With r2SCAN meta-GGA, we obtain for the (110) surface of LaH3 in Fm-3m (7.8 Å film) an electron affinity of 1.64 eV.
Calculations on the (100) surface of Ti2Ni2GeSi in Pmn21 (3.6 Å film) with DFT-LDA yield an electron affinity of 4.60 eV.
Calculations on the ordered Si0.5Ge0.5(100) surface in Iba2, no. 45 (H-terminated 6.8 Å slab) with r2SCAN meta-GGA yield an electron affinity of 3.51 eV.
Calculations on the BaSrNF(11-20) surface in R3m, no. 160 (t_film = 5.8 Å) with DFT (PBE) yield an electron affinity of 1.80 eV.
With DFT (PBEsol), we obtain for the (11-20) surface of strontium aluminum silicide SrAl2Si2 in P-3m1, no. 164 (t_film = 10.4 Å) an electron affinity of 3.53 eV.
With DFT (PBEsol), we obtain for a 2D slab of WSSe (remark: doubtful) an electron affinity of 4.16 eV.
Calculations on a (001) film of SnGeO4 (about 8 Å thick ({101} on the underlying tetragonal axes), with Se for the outermost O) with LAK yield an electron affinity of 5.09 eV.
With DFT-LDA, we obtain for a 2D slab of BiSbBr6 an electron affinity of 4.36 eV.
With r²SCAN+D4, we obtain for the (010) surface of lithium aluminum gallium oxide Li3Al2GaO6 in C2/m, no. 12 (t_film = 8.5 Å) an electron affinity of 2.16 eV.
With HSE06@PBE, we obtain for the (001) surface of MgC2 (magnesium acetylide) in I4/mmm, no. 139 (t_film = 14.1 Å) an electron affinity of 4.17 eV.
With DFT (PBE), we obtain for a 2D slab of GeS2 (germanium(IV) sulfide) an electron affinity of 4.33 eV.
Calculations on a sheet of CuInP2Se6 in P-31c (1 layer) with PBE+D3 yield an electron affinity of 4.39 eV.